Simulation summary

Calculations on the reaction [C5H6O2]H* + CoCp2 → [C5H6O2]Co(C5H5)* + CpH (CoCp2 = bis(cyclopentadienyl)cobalt) at a full inhibitor layer of acetylacetone (enol) (bound by Hacac → C5H7O2* + ½ H2; 2.5 per nm²), less one molecule per cell, on Ru (0001), bare (10 Pa gas pressure, 1.57 nm² cell) with transition-state theory on rev-vdW-DF2//r2SCAN+rVV10 (remark: not checked against measurements; a structure isn't fully relaxed; from a constrained structure, not a true saddle; the final products' energy is unknown; with estimated vibrations) yield a log10 of the net rate per site in s⁻¹ at 150 °C, for this reaction in the absence of competing ones of -21.2, a log10 of the net rate per site in s⁻¹ at 250 °C, for this reaction in the absence of competing ones of -17.2 and a log10 of the net rate per site in s⁻¹ at 350 °C, for this reaction in the absence of competing ones of -14.5.
With transition-state theory on optB88-vdW//r2SCAN+rVV10, we obtain for the reaction C7H5O2* → C7H5O* + O* at a full inhibitor layer of benzoic acid (bound by PhCOOH → C7H5O2* + ½ H2; 5.4 per nm²) on bare Cu(111) (1.48 nm² cell) (remark: r2SCAN+rVV10 missed its lab check on layers' densities and losses; faster ways of decomposing weren't searched; other bonds change too; the product can fall back, so it assumes a further step that takes 1 s; the products may lie far above their lowest places; with estimated vibrations) a log10 of the net rate per site in s⁻¹ at 150 °C, for this reaction in the absence of competing ones of -24.3, a log10 of the net rate per site in s⁻¹ at 250 °C, for this reaction in the absence of competing ones of -19.7, a log10 of the net rate per site in s⁻¹ at 350 °C, for this reaction in the absence of competing ones of -16.6 and a log10 of the net rate per site in s⁻¹ at 450 °C, for this reaction in the absence of competing ones of -14.4.
With transition-state theory on optB88-vdW//r2SCAN+rVV10, we obtain for the reaction [C2H5O]* + Ru(tmm)(CO)3 → [C2H5O]Ru(tmm)(CO)2* + CO (Ru(tmm)(CO)3 = tricarbonyl(trimethylenemethane)ruthenium) at a full inhibitor layer of ethanol (bound by EtOH + OH* → C2H5O* + H2O; 3.4 per nm²), less one molecule per cell, on OH-terminated a-MoO3 (4.1 OH/nm²) as a model for molybdenum native oxide (10 Pa gas pressure, 1.46 nm² cell) (remark: not checked against measurements; from a constrained structure, not a true saddle; one patch of a glass that a learned potential made; with estimated vibrations) a log10 of the net rate per site in s⁻¹ at 150 °C, for this reaction in the absence of competing ones of -11.9, a log10 of the net rate per site in s⁻¹ at 250 °C, for this reaction in the absence of competing ones of -9.7 and a log10 of the net rate per site in s⁻¹ at 350 °C, for this reaction in the absence of competing ones of -8.1.
Calculations on the reaction Mo(CO)2(NO)* + H2 → Mo(CO)(NO)(H2)* + CO on amorphous SiO2 with 4.1 OH per nm², carrying the product of O-H* + Mo(MeCp)(CO)2(NO) → O-Mo(CO)2(NO)* + MeCpH (10 Pa gas pressure, 1.45 nm² cell) with transition-state theory on rev-vdW-DF2//r2SCAN+rVV10 (remark: not checked against measurements; one patch of a glass that a learned potential made; the saddle may be that of another motion; the slab has a lower form) yield a log10 of the net rate per site in s⁻¹ at 150 °C, for this reaction in the absence of competing ones of -14.1, a log10 of the net rate per site in s⁻¹ at 250 °C, for this reaction in the absence of competing ones of -10.7, a log10 of the net rate per site in s⁻¹ at 350 °C, for this reaction in the absence of competing ones of -8.5 and a log10 of the net rate per site in s⁻¹ at 450 °C, for this reaction in the absence of competing ones of -6.8.
With transition-state theory on optB88-vdW//r2SCAN+rVV10, we obtain for the reaction [C4H9S]* + MoCl5 → Cl* + [C4H9S]MoCl4* at a full inhibitor layer of butanethiol (bound by BuSH → C4H9S* + ½ H2; 5.3 per nm²), less one molecule per cell, on W(110) surface covered by half a monolayer of oxygen on triply coordinated sites in a (2×1) pattern (10 Pa gas pressure, 1.70 nm² cell) (remark: not checked against measurements; each molecule is taken to wait as the bound ion; from a constrained structure, not a true saddle; the adsorbed precursor is ionized, so this holds only at about one per cell; the product can fall back, so it assumes a further step that takes 1 s; the reference layer relaxed to a lower form; the top may be a constrained point on the way into the layer; with estimated vibrations) a log10 of the net rate per site in s⁻¹ at 250 °C, for this reaction in the absence of competing ones of -4.4, a log10 of the net rate per site in s⁻¹ at 400 °C, for this reaction in the absence of competing ones of -4.8 and a log10 of the net rate per site in s⁻¹ at 550 °C, for this reaction in the absence of competing ones of -6.4.
With transition-state theory on rev-vdW-DF2//r2SCAN+rVV10, we obtain for the reaction Mo(CO)6 → Mo(CO)5* + CO* at a full inhibitor layer of acetic acid (bound by AcOH → C2H3O2* + ½ H2; 5.6 per nm²), less one molecule per cell, on bare TiN(100) (1.78 nm² cell, gas at 10 Pa) (remark: not checked against measurements; a higher saddle may lie on the way; the product can fall back, so it assumes a further step that takes 1 s; with estimated vibrations) a log10 of the net rate per site in s⁻¹ at 150 °C, for this reaction in the absence of competing ones of -14.2, a log10 of the net rate per site in s⁻¹ at 250 °C, for this reaction in the absence of competing ones of -14.5 and a log10 of the net rate per site in s⁻¹ at 350 °C, for this reaction in the absence of competing ones of -14.7.
Calculations on the reaction O-H* + Ru(tmm)(CO)3 → O-Ru(CO)3(tmm·H)* (Ru(tmm)(CO)3 = tricarbonyl(trimethylenemethane)ruthenium) on OH-terminated hexagonal La2O3(0001) at a coverage of 10.0 OH nm⁻² (10 Pa gas pressure, 1.20 nm² cell) with transition-state theory on ωB97M-V//r2SCAN+rVV10 (remark: r2SCAN+rVV10 missed its lab check on sticking probabilities; includes a rearrangement of the surface; the product can fall back, so it assumes a further step that takes 1 s; the saddle may be that of another motion; the slab has a lower form; the surface has many forms, and lower ones may exist; with estimated vibrations) yield a log10 of the net rate per site in s⁻¹ at 150 °C, for this reaction in the absence of competing ones of -14.1, a log10 of the net rate per site in s⁻¹ at 250 °C, for this reaction in the absence of competing ones of -14.3, a log10 of the net rate per site in s⁻¹ at 350 °C, for this reaction in the absence of competing ones of -14.5 and a log10 of the net rate per site in s⁻¹ at 450 °C, for this reaction in the absence of competing ones of -14.5.
With transition-state theory on optB88-vdW//r2SCAN+rVV10, we obtain for the reaction O-H* + Hf(NO3)4 → O-Hf(NO3)3* + HNO3 at a full inhibitor layer of bis(dimethylamino)dimethylsilane (bound by SiMe2(NMe2)2 + H* → SiC4H12N* + C2H7N; 1.7 per nm²) on amorphous HfO2 with 6.7 OH per nm² (1.19 nm² cell, gas at 10 Pa) (remark: not checked against measurements; an unconfirmed saddle; one patch of a glass that a learned potential made; with estimated vibrations) a log10 of the net rate per site in s⁻¹ at 150 °C, for this reaction in the absence of competing ones of 4.1, a log10 of the net rate per site in s⁻¹ at 250 °C, for this reaction in the absence of competing ones of 4.0 and a log10 of the net rate per site in s⁻¹ at 350 °C, for this reaction in the absence of competing ones of 3.8.